K2CaI3Br [Cm] / r2SCAN / hole mass (harmonic mean over directions): 1.376 m_e / highest zone-centre vibration of the computed cell: 187.2 cm⁻¹ / energy of mixing from K2CaBr4 and K2CaI4 in the C2/m structure: -0.740 meV/atom
BePb4S5 [Immm] / PET-OMAD-S (machine-learned potential) / lowest optical phonon at the zone centre (negative if imaginary): -292.0 cm⁻¹
BeZnTe2 [I-42d] / HISS / calculated smallest direct gap: 3.058 eV / hole mass (harmonic mean over directions): 0.272 m_e / shear modulus (Hill average): 34.90 GPa / Young's modulus (Hill average): 87.02 GPa / elastic constant C11: 90.99 GPa / elastic constant C12: 41.18 GPa
ScTi2Nb3Mo3Ga3 [Cmm2] / HSE03 / calculated band gap: 0.00 eV